Computed values

crystal	space group	functional	result
cubic LaY3Co	Pm-3m	DFT-r2SCAN	permittivity at 633 nm (ε1) -0.61; permittivity at 633 nm (ε2) 20
monoclinic Sc6Te3SeS2	C2/m	DFT-r2SCAN	states at the Fermi level per eV per atom of its element (Sc 3d) 0.69; states at the Fermi level per eV per atom of its element (Te 5s) 0.005; states at the Fermi level per eV per atom of its element (Te 5p) 0.054; states at the Fermi level per eV per atom of its element (Se 4p) 0.024; states at the Fermi level per eV per atom of its element (S 3p) 0.018